Crystal; Functional; Remark; Γex per path for step descent at 25 °C [s⁻¹]; Γex per path for step descent at 100 °C [s⁻¹]; Γex per path for step descent at 250 °C [s⁻¹]; Γex per path for step descent at 400 °C [s⁻¹]
single Cu adatom at an Sb-substituted A-type step of Cu(111), with every second edge atom replaced by Sb; transition-state theory on PBEsol with r2SCAN+rVV10's prefactor; "the same calculation in r2SCAN+rVV10 missed its lab check on barriers; the adatom is metastable, as it's lower once it enters or rearranges the surface; the added element's arrangement is assumed; the prefactor is assumed, and may be tenfold off"; 370000; 8.4e+06; 2.9e+08; 2.1e+09
lone Mo adatom at a step of Rh(100) whose edge runs along a close-packed row; transition-state theory on r2SCAN+rVV10 with PBEsol's prefactor; "this method missed its lab check on barriers; the program warned about an electronic state; the slab's magnetism may be an artefact; the prefactor is assumed, and may be tenfold off"; 10000; 510000; 4.4e+07; 5.1e+08